- zinc-blende GaAs, Ta_Ga, charge +2, atom: As with 1 Ta at 2.47 Å and 3 Ga at 2.53 Å, 2.5 Å from the defect: PBEsol ΔSCF on r²SCAN geometries (remark: such values missed their lab check; one k-point can split like atoms by about 0.3 eV; less sure, as charge may have moved towards the hole) As 3d core-level shift relative to the perfect crystal 0.44 eV
- In-Sb bond oxidation in an aqueous medium with Br2 as the oxidizing agent (InSb represented by an InCl2(H2O)-SbH2 cluster), 3 further explicit waters, etchant at 1 mol/L, multistep oxidation: r²SCAN-D4/SMD//B3LYP-D4 (remark: this method missed its lab check; includes the metal's uptake of water; the metal may hold too few waters) Gibbs free energy of association of the separated reactants into the reactant complex at 25 °C 12.9 kJ mol⁻¹, Gibbs energy of the intermediate relative to the separated reactants (with the bond whole and no new group other than water on the metal after the oxidant has split, 25 °C) -178.3 kJ/mol, ΔG of the product complex vs. separated reactants (25 °C) -221.9 kJ mol⁻¹
- NbSi2 (space group P6222), dissolved W, rich limits set by the pure elements or spontaneous vacancies, ignoring other compounds: optB86b-vdW on r²SCAN geometries (remark: not checked against measurements) equilibrium E_a for interstitial diffusion from the ground-state site, Nb-rich 5.00 eV, equilibrium E_a for interstitial diffusion from the ground-state site, Si-rich 6.60 eV
- Ni2Al3 (space group P-3m1), vacancy-mediated Ge diffusion, starting from Ge on Ni's site and a vacancy of Ni, whose lowest pair has Ge moved to Al's site, rich limits set by the pure elements or spontaneous vacancies, ignoring other compounds: r2SCAN (remark: this method missed its lab check; an upper bound; diffusion in real samples may be far faster) E_a for diffusion, equilibrium c_v, Ni-rich 4.79 eV, E_a for diffusion, equilibrium c_v, Al-rich 3.20 eV